Calculated properties

An O atom (bonded to 1 In, 1 Ga and 2 Zn at 1.90 to 2.32 Å) in amorphous InGaZnO4 of low density (5.53 g/cm³) (defect-free, quenched sample 1) was studied in r2SCAN with semicore states (remark: such values missed their lab check; a learned potential made the glass; the sign means little, as η is near 1), where its oxygen-17 quadrupolar coupling C_Q equals -1.02 MHz.

Within HSE06 on r2SCAN geometries, an O atom (bonded to 1 In, 1 Ga and 2 Zn; 2.72 Å from the defect) at an O vacancy holding one H (charge -1; as H on metal; the missing O was bonded to 2 In and 2 Zn; nearest metals Zn at 2.0 Å, Zn at 2.1 Å, In at 2.1 Å, In at 2.3 Å and In at 3.7 Å) in non-crystalline In–Ga–Zn oxide with [In]:[Ga]:[Zn] = 5:1:6 (remark: such values missed their lab check; a learned potential made the glass; metals trap two of the electrons, and in HSE06 such forms are almost never as stable as charge +1; includes a lasting rearrangement of the glass) is found to have an oxygen-17 quadrupolar coupling C_Q of 1.40 MHz.

Within LAK on r2SCAN geometries, an O atom (bonded to 3 In; 3.00 Å from the defect) at an O vacancy (charge +2; the missing O was bonded to 3 In; nearest metals In at 2.3 Å, In at 2.6 Å, In at 2.6 Å, Zn at 2.9 Å and In at 2.9 Å) in amorphous In-Ga-Zn oxide (In:Ga:Zn = 5:1:3) (remark: such values missed their lab check; a learned potential made the glass) is found to have an oxygen-17 quadrupolar coupling C_Q of 3.31 MHz.

Within HSE06 on r2SCAN geometries, an O atom (of a hydroxyl; neighbours Zn at 2.07 Å (which has 4 O), Zn at 2.13 Å (4 O), Zn at 2.24 Å (4 O); H at 0.988 Å; 0.99 Å from the defect) at interstitial H (charge -1; as a hydroxyl; nearest metals Zn at 2.2 Å, Zn at 2.4 Å, Zn at 2.4 Å, Zn at 2.4 Å and Zn at 2.4 Å) in amorphous In-Zn-O with In:Zn = 1:3 (remark: such values missed their lab check; a learned potential made the glass; it may ionize in a larger cell; metals trap two of the electrons, and in HSE06 such forms are almost never as stable as charge +1) is found to have an oxygen-17 quadrupolar coupling C_Q of -5.02 MHz and an EFG asymmetry parameter η of 0.54.

An O atom (bonded to 3 In and 1 Zn; 3.22 Å from the defect) at an O vacancy (charge +2; the missing O was bonded to 2 In and 1 Zn; nearest metals In at 2.1 Å, Zn at 2.2 Å, In at 2.6 Å, In at 3.3 Å and In at 3.4 Å) in non-crystalline In–Ga–Zn oxide with [In]:[Ga]:[Zn] = 10:1:1 was studied in LAK on r2SCAN geometries (remark: such values missed their lab check; a learned potential made the glass), where its oxygen-17 quadrupolar coupling C_Q equals 2.40 MHz.

Within LAK on r2SCAN geometries, an O atom (bonded to 3 In; 3.55 Å from the defect) at an O vacancy holding two H (charge +2; as one H on metal and a hydroxyl; the missing O was bonded to 4 In and 1 Zn; nearest metals Zn at 2.0 Å, In at 2.3 Å, In at 2.6 Å, In at 2.7 Å and In at 2.8 Å) in amorphous In-Zn-O with In:Zn = 5:1 (remark: such values missed their lab check; a learned potential made the glass) is found to have an oxygen-17 quadrupolar coupling C_Q of 5.23 MHz.

An O atom (bonded to 3 Ga at 1.84 to 1.97 Å) in amorphous Ga2O3 (defect-free, quenched sample 4) was studied in HSE06 on r2SCAN geometries (remark: such values missed their lab check; a learned potential made the glass), where its oxygen-17 quadrupolar coupling C_Q equals 4.89 MHz.

Within HSE06 on r2SCAN geometries, an O atom (bonded to 4 In; 2.92 Å from the defect) at an O vacancy (charge +2; the missing O was bonded to 1 In, 1 Ga and 2 Zn; nearest metals Zn at 1.9 Å, In at 2.4 Å, Zn at 2.8 Å, Ga at 2.8 Å and Ga at 3.6 Å) in amorphous In-Ga-Zn oxide (In:Ga:Zn = 2:1:1) (remark: such values missed their lab check; a learned potential made the glass; includes a lasting rearrangement of the glass) is found to have an oxygen-17 quadrupolar coupling C_Q of -3.26 MHz.